{"compound": "Ba3GaO5", "space_group": "Pnma", "method": "r²SCAN", "crystal density [g/cm3]": 5.86, "ΔE vs. competing phases [meV atom⁻¹]": 98, "energy of cohesion [eV atom⁻¹]": 5.05, "electronic density of states at the Fermi level N(E_F) [per eV per atom]": 0.18}
{"compound": "Y2AgAl3", "space_group": "Cm", "system": "wavelength: 633, thickness: 10", "method": "PBEsol, for the best-conducting or the mean polarisation", "remark": "above a zero of ε1 at 1.07 eV that is too damped to count", "lowest plasmon energy (best-conducting or mean polarization) [eV]": 12.87}